formula & system & theory & remark & substitution energy relative to the clean slab, per O replaced by NH, with NH$_3$ as reactant and H$_2$O as by-product (negative if exothermic) [eV] \\
\hline
antipolar o-Hf$_{0.5}$Zr$_{0.5}$O$_2$ (010) film (Pbca, freestanding, 6 cation layers thick) & Miller indices referred to a 10.0 × 5.2 × 5.1 Å cell, alternating Hf and Zr planes, 2 O replaced by NH per 51 Å² cell on each surface & PBEsol on r2SCAN+rVV10 geometries & not checked against measurements; the bare film is only metastable & 0.782 \\